We ran r²SCAN on the bismuth sulfide BiS2 [C2/m] (at a pressure of 4 GPa) and found that its average electron effective mass is 0.35 m_e. When Mn2Au3 [I4/mmm] (+1% biaxial strain in the (001) plane) is calculated with rSCAN, the density of states N(E) averaged over approximately EF ± 0.2 eV is 0.353 states/eV per atom, the spin polarisation near the Fermi level is -19.61 % and the largest atomic spin magnetic moment is 4.145 μB. When C4Cl3CoO4Pb [R3] is calculated with PET-OMAD-S+D3(BJ) (machine-learned potential), the compression modulus is 8 GPa. When PbNb6O16 [Amm2] is calculated with GGA-PBEsol, the formation energy from the elements is -2.6 eV per atom. We ran PBEsol+DMFT on Pd5Mn2Sb [I4/mmm] (remark: not the ground state) and found that its maximum dynamically screened moment of a d shell in the paramagnetic state is 3.936 μB and its largest instantaneous d-shell moment m_inst is 4.027 μB. When Rh3Co [Pm-3m] is calculated with r²SCAN, the net spin moment is 0.9 Bohr magnetons per atom. We ran vdW-DF-C09 on In4GaAs5 [I-4] and found that its volume is 28 A^3/atom. When Xe [Im-3m] is calculated with PBEsol+D3(BJ), the average electron effective mass is 0.37 m_e.